First-principles data

Task: estimate the PBE result for trigonal ordered HfTa₀.₅Nb₀.₅N₂ in P3m1.
Answer: density of electronic states g(E) within roughly 0.4 eV on either side of the Fermi level 0.272 states/eV per atom

Task: estimate the MACE-MPA-0 (machine-learned potential) result for the (100) surface of Li2CaGeO4 in I-42m (10.3 Å film).
Answer: surface energy σ 1.0 J/m²

Task: estimate the PBEsol result for a neutral H interstitial in rutile SnO2 in P42/mnm (24-atom cell, Sn-rich).
Answer: defect formation enthalpy ΔHf 0.4 eV

Q: What does HSE06@PBE give for the (110) surface plane of carobbiite (KF) (thickness t = 3.8 Å)?
A: The conduction band minimum below the vacuum level is 0.8 eV.

Task: estimate the HSE06@PBE result for the (110) surface plane of tetragonal ordered Sn₀.₅Ge₀.₅O₂ in I4₁md (thickness t = 7.0 Å).
Answer: computed Eg (direct) 3.246 eV

Q: What does PBE give for a neutral selenium vacancy (site 2 of 4) in hexagonal WMo₂VSe₈ in P6̄m2 (36 atoms/cell)?
A: The density of electronic states g(E) within roughly 0.4 eV on either side of the Fermi level is 0.204 states/eV per atom, the spin polarisation in the vicinity of the Fermi level is -4.02 %, the net spin magnetisation per cell is 0.911 Bohr magnetons and the largest local magnetic moment (spin contribution) is 0.336 Bohr magnetons.

Q: What does PBE give for a neutral zinc vacancy in rhombohedral ordered Cd₀.₅Zn₀.₅Te in R3m (28 atoms/cell)?
A: The average outward relaxation of the first-neighbor shell around the defect is -0.084 Å and the largest displacement of a host atom is 0.286 Å.

Task: estimate the PBE result for the (112̄0) surface plane of rhombohedral Hf₃N₂ in R3m (thickness t = 4.8 Å).
Answer: work function 3.5 eV

Task: estimate the PBE+D3(BJ) result for a sheet of HfTe2 in P-3m1 (2 layers).
Answer: cleavage energy 0.5 J/m²

Q: What does EAM (force field) give for the (100) surface of FeCoPd in I4mm (5.6 Å film)?
A: The surface energy σ is 1.8 J/m².

Task: estimate the PBE result for Hf2TeSO10 in Pmc21.
Answer: formation enthalpy -2.1 eV per atom

Task: estimate the PBE+D3(BJ) result for a 2D slab of monoclinic ordered Hf₀.₅Ti₀.₅SSe in Cm (2-layer) (remark: doubtful).
Answer: density of electronic states g(E) within roughly 0.2 eV on either side of the Fermi level 0.090 states/eV per atom